Simulation summary

high quartz (SiO2) by PBEsol → relative energy E_rel (reference: P212121 structure) 6.86 meV/atom
GeF2 in Pnma by PET-OMat-S (machine-learned potential) (remark: doubtful: it includes the strain energy of another functional's geometry) → relative energy E_rel (reference: P212121 structure) 12.90 meV/atom
SnF2 in P42/mnm by r²SCAN (remark: doubtful: it includes the strain energy of another functional's geometry) → relative energy E_rel (reference: P212121 structure) 178.9 meV/atom
TeO2 in P42/mnm by PBE+D3(BJ) (remark: doubtful: it includes the strain energy of another functional's geometry) → relative energy E_rel (reference: P212121 structure) 216.6 meV/atom